formula, case, method, remark, solute-induced increase in specific grain boundary resistance [fΩ m²], ASR (area-specific resistance) [fΩ m²], mean electron reflectivity [%], Landauer conductance per unit area [×10¹⁵ S/m²]
Mn at the Σ5 (210)[001] symmetric tilt grain boundary in fcc Ir, "substituting for Ir, 6.05 solute atoms per nm²", PBEsol + Landauer transport, the same calculation in r2SCAN missed its lab check on pure metals' clean boundaries; what a magnetic solute adds depends strongly on the functional; may not be converged, 0.285, 0.733, 60.2, 0.8215